DFT results

| Crystal | Symmetry | Functional | Theoretical energy band gap [eV] |
|---|---|---|---|
| Li6TaTe4I3 | R3 | HSE | 2.70 |